Simulation summary

With r2SCAN, we obtain for TaN (P63mc) a bulk modulus of 263 GPa. As measured, TaN (phase not stated) has a bulk modulus of 288 GPa.
Calculations on orthorhombic Fe1 Ni2 Pt1 (Pmm2) with EAM (force field) yield a bulk modulus of 181 GPa.
With PBEsol, we obtain for tetragonal Al1 N4 Sc2 Y1 (P4/mmm) a bulk modulus of 193 GPa.
With MACE-MPA-0 (machine-learned potential), we obtain for monoclinic Nb1 O6 Ru1 Sr2 (C2/m) a bulk modulus of 153 GPa.
Calculations on trigonal B2 N1 P1 (P3m1) with GFN1-xTB (tight binding) yield a bulk modulus of 218 GPa.
Calculations on trigonal Cd3 Hg1 S3 Se1 (P3m1) with LDA yield a bulk modulus of 64 GPa.
With GFN1-xTB (tight binding), we obtain for trigonal ordered Sn₀.₂₅Si₀.₇₅C (P3m1) a bulk modulus of 198 GPa.
With PET-OMAD-S (machine-learned potential), we obtain for orthorhombic C3 Ta2 V1 (Immm) a bulk modulus of 295 GPa.
With r2SCAN, we obtain for Cs2HgSe (Fm-3m) a bulk modulus of 16 GPa.
Calculations on trigonal Ge3 Pb1 (P3m1) with PBE+D3(BJ) yield a bulk modulus of 41 GPa.
Calculations on hexagonal ordered W₀.₅Mo₀.₅O₂ (P6̄m2) with PET-OMat-S+D3(BJ) (machine-learned potential) yield a bulk modulus of 135 GPa.
Calculations on rock-salt SiC (Fm-3m) with GFN1-xTB (tight binding) yield a bulk modulus of 239 GPa. Experimentally, SiC (phase not stated) has a bulk modulus of 234 GPa.
With MACE-MPA-0 (machine-learned potential), we obtain for RuCoH3 (Cmcm) a bulk modulus of 170 GPa.
With rigid-ion Morse (force field), we obtain for hexagonal Ge1 Li8 O6 (P6₃cm) a bulk modulus of 106 GPa.
Calculations on tetragonal Si1 Ta1 (I4₁md) with PBE yield a bulk modulus of 169 GPa.
Calculations on trigonal ordered Mg₀.₅Zn₀.₅O (P3m1) with rigid-ion Morse (force field) yield a bulk modulus of 134 GPa.